DFT results

crystal & case & functional & remark & core-level O 1s binding-energy shift (relative to O bonded to C and In in gaseous In(acac)3) [eV] \\
\hline
amorphous InGaZnO$_4$ surface with OH at an areal density of 6.9 nm⁻² & O atom (in C5H8InO3; bonded to C and In; one of 2 alike) of the adsorbed product of the step O-In(acac)2* + H2O → O-In(OH)(acac)* + Hacac (earlier: In(acac)3 binds at O-H and loses acac as Hacac), coverage 0.86 × 10¹⁴ cm⁻² & HSE06 ΔSCF on r²SCAN+rVV10 geometries & not checked against measurements; one small patch, and a learned potential made the glass; the surface is metastable, as it has a lower form; the product may have lower forms & -0.06 \\